First-principles data

GGA-PBEsol gives a (10-10)-oriented film of Nb2IrAl3 (approximately 9 Å thick, indexed in the ordered unit cell, with Co on the outermost Al sites) a mean NN distance of 2.580 Å, a distance between the outermost atomic planes of 7.351 Å and a nearest-neighbour separation between a substitutional atom and the host film of 2.411 Å.
HSE predicts that copper incorporated on the tantalum sublattice (7-fold site) in Ta3B4 [Immm] (1/15 substitution) has a density of electronic states g(E) within roughly 0.4 eV on either side of the Fermi level of 0.176 states/eV per atom.
GGA-PBEsol gives CdZn2HgS3Se [P1] a volumetric mass density of 5.627 g/cc, a mean NN distance of 2.393 Å, an a-axis length of 7.684 Å, a b of 7.732 Å, a lattice parameter c of 7.992 Å and a mean bond length at the Zn site for 4-fold coordination of 2.379 Å.
vdW-DF3-opt1 gives NbRu5(100) surface [Cmmm] (5.7 Å thick) a density of electronic states g(E) within roughly 0.2 eV on either side of the Fermi level of 1.604 states/eV per atom.
HSE predicts that Pb3CdS2Se2 [R-3m] has a V/N of 26.2 Å^3/atom.
PBEsol+D3(BJ) predicts that the neutral oxygen vacancy (site 3 of 4) in Mg3Zn4O7 [Imm2] (supercell size: 28 atoms, reference: pure elements) (remark: doubtful: it includes the strain energy of another functional's geometry) has a formation enthalpy of 4.69 eV.
r²SCAN gives YScSb(100) surface [P4/nmm] (6.4 Å thick) a density of electronic states g(E) within roughly 0.2 eV on either side of the Fermi level of 1.269 states/eV per atom.
OFR2 predicts that ScTe4(100) surface [P4/mcc] (12.6 Å thick) has a calculated lowest direct band-gap energy E_dir of 0.695 eV.
TM predicts that the neutral rhodium vacancy (5-fold site) in La2Rh3AlSi4 [P-4m2] (supercell size: 30 atoms, reference: pure elements) (remark: doubtful: it includes the strain energy of another functional's geometry) has a formation enthalpy of 2.25 eV.
rev-vdW-DF2 gives purple plague (AuAl2) (remark: doubtful) a density of electronic states g(E) within roughly 0.4 eV on either side of the Fermi level of 0.339 states/eV per atom.
GGA-PBEsol gives Ga2SiS [I-42d] (remark: doubtful) a conduction-band effective mass of 0.10 m0.
PBEsol+DMFT predicts that ScBiRu2O6 [R3] has a maximum long-time d-shell magnetic moment in the paramagnetic phase of 0.619 μB and a highest instantaneous on-site magnetic moment of the d electrons of 1.404 μB.